When InScGa2O6 (R3) is calculated with PBE, the atomic volume is 11.4 Å³/atom.
We ran PBEsol on a Rb_Cs center in CuCs2F6 (Fm-3m) (25% Rb doping) (remark: doubtful: the average over energy may be far from the value at the Fermi level itself, and can even change the other way) and found that its density of states within about 0.4 eV of the Fermi energy is 0.341 states/eV per atom and its spin polarisation of the electronic states near the Fermi level is 80.94 %.
We ran r2SCAN on the (110) surface of α-WB (I41/amd) (4.4 Å film) and found that its density of states within about 0.2 eV of the Fermi energy is 0.355 states/eV per atom.
We ran r2SCAN on HfCrCuSe4 (P2/m) and found that its highest spin magnetic moment among all atomic sites is 3.073 μ_B.
When a neutral S vacancy (site 2 of 2) in a sheet of Zr2S2SeTe (36-atom cell, from the pure elements) is calculated with PBE, the energy of formation is 3.10 eV.
We ran PBEsol on Mg3TeSe2 (Cmc21) and found that its bulk modulus is 44 GPa.
When a sheet of Sn2Ge2SeTe3 (Pm) (1 layer) is calculated with LDA (remark: doubtful), the valence band maximum below the vacuum level is 4.17 eV.
We ran PBEsol on Au2As3 (C2/m) and found that its ΔE_f is 0.04 eV atom⁻¹.
We ran HSEsol on a neutral Sn vacancy in TiSnO4 (Pmn21) (24-atom cell) and found that its calculated maximum gap around the Fermi energy is 1.241 eV, its calculated energy gap between occupied and unoccupied states is 1.111 eV, its net spin magnetic moment per cell is 3.999 μ_B and its highest spin magnetic moment among all atomic sites is 0.690 μ_B.
When chalcopyrite GaCuSe2 (110) (4.0 Å thick) is calculated with r²SCAN+D3(BJ), the surface formation energy is 0.49 J/m^2.
When a freestanding sheet of H4CdZnO4 (P2/m) (2 layers thick) is calculated with r²SCAN+D3(BJ), the thickness t measured between outermost atomic centres is 8.713 Å and the mean interlayer distance is 4.576 Å.
When GaAl4InN6 (Cm) is calculated with HSE06@PBE, the calculated VBM–CBM gap is 3.52 eV.
We ran PBE on NbScSi2 (010) (Pmc2_1) (15.6 Å thick) and found that its average nearest-neighbor distance is 2.536 Å, its film thickness (nucleus to nucleus) is 14.59 Å and its shortest interatomic distance d_min is 2.390 Å.
We ran PBEsol on a Zn_Li center in Nb2LiNaO6 (R3) (substituted fraction x = 1/4) (remark: doubtful) and found that its ΔE_sub is 2.70 eV.
When W3GeSi5 (010) (Fmm2) (6.9 Å thick) is calculated with r2SCAN, the density of states within about 0.2 eV of the Fermi energy is 0.622 states/eV per atom.
When TeSe (P4/mmm) is calculated with PBEsol, the ΔE_f is 0.05 eV atom⁻¹.
When Ta2N2SeS (P4mm) is calculated with PBEsol, the atomic volume is 13.1 Å³/atom.
We ran LDA on Pb3GeSe4 (I4/mmm) (remark: doubtful: the cell and its end members may not have kept one structure) and found that its alloy formation enthalpy from the I4/mmm parent compounds PbSe and GeSe is 39.19 meV atom⁻¹.
We ran r²SCAN+SOC on a neutral C interstitial in MoIr (R-3m) (32-atom cell, Ir-rich) (remark: doubtful: it includes the strain energy of another functional's geometry) and found that its energy of formation is 1.13 eV.
When a neutral V_N center in α-LiSiNO (supercell size: 32 atoms, reference: pure elements) is calculated with SevenNet-0 (machine-learned potential), the energy of formation is 5.10 eV.
When a slab model of the (001) surface of Nb (thickness of about 12 Å, with substitution of the outermost Nb by Mo) is calculated with r²SCAN+rVV10, the density of states within about 0.2 eV of the Fermi energy is 1.018 states/eV per atom, the spin polarisation of the electronic states near the Fermi level is 8.73 % and the highest spin magnetic moment among all atomic sites is 1.048 μ_B.
When Al2Ga2InSb4As (Cm) is calculated with SevenNet-l3i5 (machine-learned potential), the ΔE_f is -0.18 eV atom⁻¹.
When TiZrN2 (11-20) (R-3m) (6.3 Å thick) is calculated with r2SCAN, the surface formation energy is 2.78 J/m^2.
When a sheet of WMoS3Se (Cm) (1 layer) is calculated with LDA (remark: doubtful), the valence band maximum below the vacuum level is 5.69 eV.